Computed values

With DFT-HSE06, we obtain for a (001) slab of rock-salt PbSe (15.6 Å film) a conduction band minimum below the vacuum level of 3.61 eV. As measured, PbSe (Fm-3m) has an electron affinity of 4.2 eV. With HSE06@PBE, we obtain for a (11-20) slab of ordered Cd0.5Mg0.5S [P3m1, No. 156] (6.1 Å film) a conduction band minimum below the vacuum level of 3.32 eV. Calculations on a (11-20) slab of RbLiO [P6_3/mmc, No. 194] (6.8 Å film) with HSE06@PBE yield a conduction band minimum below the vacuum level of 0.90 eV. With DFT (LDA), we obtain for a two-dimensional (2D) nanosheet of Ga3P3H2 [R3m, No. 160] (2 layers) (remark: doubtful) a conduction band minimum below the vacuum level of 2.33 eV. With HSE06@PBE, we obtain for a (010) slab of ordered In0.5Ga0.5N [Pmc2_1, No. 26] (17.7 Å film) a conduction band minimum below the vacuum level of 4.57 eV. With WC, we obtain for a (11-20) slab of ordered Mg0.25Hg0.25Zn0.5O [P3m1, No. 156] (5.0 Å film) a conduction band minimum below the vacuum level of 3.91 eV. Calculations on a (010) slab of Ta2O5 [Pmmn, No. 59] (6.6 Å film) with DFT-PBEsol yield a conduction band minimum below the vacuum level of 4.05 eV. Experimentally, Ta2O5 (phase not stated) has an electron affinity of 3.3 eV. Calculations on the (001) surface of beta-TaNO [P21/c] (5.1 Å film) with DFT-r2SCAN yield a conduction band minimum below the vacuum level of 4.86 eV. With DFT-r2SCAN, we obtain for a (110) slab of CaH2 [Fm-3m, No. 225] (5.7 Å film) a conduction band minimum below the vacuum level of 1.49 eV. Calculations on the (10-10) surface of wurtzite MgTe [P63mc] (4.0 Å film) with DFT (LDA) yield a conduction band minimum below the vacuum level of 3.20 eV. With DFT (LDA), we obtain for a two-dimensional (2D) nanosheet of MoSeTe [R3m, No. 160] (2 layers) (remark: doubtful) a conduction band minimum below the vacuum level of 3.72 eV. Calculations on a (11-20) slab of Cs2PdC2 [P-3m1, No. 164] (8.6 Å film) with DFT-HSE06 yield a conduction band minimum below the vacuum level of 1.49 eV. With r2SCAN+rVV10, we obtain for a two-dimensional (2D) nanosheet of ordered TiNCl0.5Br0.5 [Pmm2, No. 25] (3 layers) (remark: doubtful) a conduction band minimum below the vacuum level of 5.58 eV. Calculations on the (001) surface of rutile GeO2 [P42/mnm] (8.7 Å film) with DFT (LDA) yield a conduction band minimum below the vacuum level of 6.75 eV. With DFT-r2SCAN, we obtain for a (010) slab of In2AlSb2As [Imm2, No. 44] (19.9 Å film) a conduction band minimum below the vacuum level of 4.04 eV. Calculations on a (001)-oriented film of TiO2 (about 9 Å thick, with S for the outermost O) with DFT-PBE yield a conduction band minimum below the vacuum level of 5.46 eV. Calculations on a (100) slab of t-HfO2 (7.2 Å film) with HSE06@PBE yield a conduction band minimum below the vacuum level of 1.54 eV. In experiments on HfO2 (phase not stated), the electron affinity is 2.7 eV. With DFT-HSE06, we obtain for a (111) slab of diamond (C) (16.4 Å film, hydrogen-capped) a conduction band minimum below the vacuum level of 0.86 eV. With LAK, we obtain for a two-dimensional (2D) nanosheet of 2H β-GaSe (1 layer) a conduction band minimum below the vacuum level of 3.31 eV. Measurements on GaSe (phase not stated) find an electron affinity of 3.35 eV. Calculations on a (100) slab of HfWO4 [P2_1, No. 4] (5.0 Å film) with DFT-PBE yield a conduction band minimum below the vacuum level of 4.45 eV. Calculations on a (110) slab of cubic K3Sb (17.4 Å film) with LAK yield a conduction band minimum below the vacuum level of 2.06 eV. Experimentally, K3Sb (cubic, Fm-3m) has an electron affinity of 0.9 eV (p-type). Calculations on the (100) surface of Pb2SnSe3 [I4/mmm] (4.3 Å film) with DFT-r2SCAN yield a conduction band minimum below the vacuum level of 3.32 eV. Calculations on As substituting for Bi in a sheet of LaBiO2I2 (1 in 4) with DFT-PBEsol (remark: doubtful) yield a conduction band minimum below the vacuum level of 4.42 eV. With MS2, we obtain for a two-dimensional (2D) nanosheet of HgSO4 a conduction band minimum below the vacuum level of 4.98 eV. Calculations on a two-dimensional (2D) nanosheet of BiSbTe3 [R3m, No. 160] (3 layers) with DFT-HSE06 (remark: doubtful) yield a conduction band minimum below the vacuum level of 4.39 eV. Calculations on the (110) surface of fluorite CdF2 [Fm-3m] (11.2 Å film) with DFT (LDA) yield a conduction band minimum below the vacuum level of 4.78 eV. Experiment gives CdF2 (fluorite, Fm-3m) an electron affinity of 4 eV (single crystal, photoemission yield). With HSE06@PBE, we obtain for a two-dimensional (2D) nanosheet of ordered Sn0.5Ge0.5Se0.5Te0.5 [Pm, No. 6] (2 layers) (remark: doubtful) a conduction band minimum below the vacuum level of 3.20 eV. Calculations on a (0001) slab of rhombohedral In2O3 (9.7 Å film) with PBE+D3(BJ) yield a conduction band minimum below the vacuum level of 4.99 eV. Measurements on In2O3 (Ia-3) find an electron affinity of 4.5 eV. Calculations on a (001) slab of InTaS2Se2 [P2_1/c, No. 14] (12.7 Å film) with rev-vdW-DF2 yield a conduction band minimum below the vacuum level of 5.66 eV. With HSE06@PBE, we obtain for a (001) slab of BaTeO3 [P2_1/m, No. 11] (6.8 Å film) a conduction band minimum below the vacuum level of 1.20 eV. With DFT-r2SCAN, we obtain for a (0001) slab of SnO2 [P3_121, No. 152] (10.6 Å film) a conduction band minimum below the vacuum level of 5.33 eV. In experiments on SnO2 (P42/mnm), the electron affinity is 4.9 eV. Calculations on a (11-20) slab of ordered Hg0.5Zn0.5Se0.5Te0.5 [R3m, No. 160] (4.3 Å film) with revPBE yield a conduction band minimum below the vacuum level of 3.27 eV.